DFT results

According to LAK + Landauer transport, the bcc W Σ3 (112)[1$\bar{1}$0] coherent twin boundary with Cl at the boundary (substituting for W, 1.36 solute atoms per nm²) (remark: the same calculation in r2SCAN missed its lab check on pure metals' clean boundaries; may not be converged) has a RA_doped − RA_clean of 0.38 fΩ m², an area-specific resistance of 1.48 fΩ m², an average probability of electron reflection of 52.0 % and a conductance per area from the Landauer formula of 0.3511 ×10¹⁵ S/m².

According to r2SCAN + Landauer transport, the carbon-containing Σ = 3 (111)[1$\bar{1}$0] symmetrical tilt (coherent twin) boundary in face-centred cubic Rh (interstitial, 1.33 solute atoms per nm²) (remark: this method missed its lab check on pure metals' clean boundaries; the solute hardly binds there; the solute's site lies off the boundary plane; may not be converged) has a RA_doped − RA_clean of 0.031 fΩ m², an area-specific resistance of 0.105 fΩ m², an average probability of electron reflection of 18.8 % and a conductance per area from the Landauer formula of 1.797 ×10¹⁵ S/m².